DFT results

At the r²SCAN+rVV10 level, Ti₂AlN (0001) [P6₃/mmc] grown on BPO₄ (100) [I4̄] shows a shortest nearest-neighbour distance across the interface of 2.03 Å and an interface dipole of -0.659 eV.
At the HSE06 with r²SCAN's spin-orbit shift level, PtSe₂/antimonene bilayer shows a calculated band gap E_g of antimonene of 1.47 eV and a calculated band gap E_g of PtSe₂ of 1.74 eV.
At the r²SCAN+rVV10 level, PdCoO₂ (011̄2) [R3̄m] grown on LaYO₃ (100) [Pnma], coincidence cell 2 shows a shortest nearest-neighbour distance across the interface of 1.92 Å and an interface dipole of 0.702 eV.
At the r²SCAN+rVV10 level, HfN (100) [Fm3̄m] grown on K₂UO₄ (001) [I4/mmm] shows a shortest nearest-neighbour distance across the interface of 1.95 Å and an interface dipole of 0.642 eV.
According to HSE06 with r²SCAN's spin-orbit shift, Bi₂Te₃/MoSi₂N₄ bilayer has a calculated band gap E_g of MoSi₂N₄ of 2.40 eV.
At the r²SCAN+rVV10 with HSE06 band edges level, ScF₃ (110) [Pm3̄m] grown on MoSe₂ (0001) [P6₃/mmc] shows a hole barrier from ScF₃ into MoSe₂ of -7.63 eV and an electron barrier from MoSe₂ into ScF₃ of -0.236 eV.
According to r²SCAN+rVV10 with HSE06 band edges, YFeO₃ (110) [Pnma] covered by Mg (101̄0) [P6₃/mmc] (remark: this method failed a lab check: a barrier's change between two metals on one substrate) has an electron Schottky barrier of 0.875 eV and a hole Schottky barrier of 2.76 eV.
At the r²SCAN+rVV10 level, the Mo (110)–SrO (001) (rock salt type) interface shows an equilibrium interface separation d_eq of 2.44 Å.
At the r²SCAN+rVV10 level, Ti₃SiC₂ (0001) [P6₃/mmc] grown on LaTaO₄ (001) [P2₁/c] (remark: this method failed a lab check: work of separation) shows a work of separation per unit area of 1.92 J m⁻².
According to r²SCAN+rVV10 with HSE06 band edges, InGaO₃ (112̄0) [P6₃/mmc] grown on KTaO₃ (110) [Pm3̄m] has a hole barrier from InGaO₃ into KTaO₃ of -0.494 eV and an electron barrier from KTaO₃ into InGaO₃ of -0.626 eV.
According to r²SCAN+rVV10, Y₂Si₂O₇ (110) [C2/m] grown on InSe (0001) [P6₃/mmc] has a work of separation per unit area of 0.370 J m⁻², a shortest nearest-neighbour distance across the interface of 2.98 Å and an interface dipole of 0.232 eV.
According to r²SCAN+rVV10 with HSE06 band edges, LaFeO₃ (100) [Pnma] grown on KCl (110) [Fm3̄m] has a hole barrier from LaFeO₃ into KCl of 1.51 eV and an electron barrier from KCl into LaFeO₃ of -1.43 eV.
At the r²SCAN+rVV10 with HSE06 band edges level, MoS₂/HfSe₃ bilayer (remark: this method failed a lab check: barrier for holes) shows a hole barrier from HfSe₃ into MoS₂ of 0.523 eV.
At the r²SCAN level, the interface between Ho and InAs (001) shows an interfacial energy of -3.45 J m⁻².
According to r²SCAN+rVV10, Ag (111) [Fm3̄m] grown on CaNb₂O₄ (010) [Pbcm] has a shortest nearest-neighbour distance across the interface of 3.20 Å and an interface dipole of 2.22 eV.
At the r²SCAN level, rhombohedral ZrNb₇ (space group R3̄m) shows an average volume per atom of 18.6 Å³ per atom.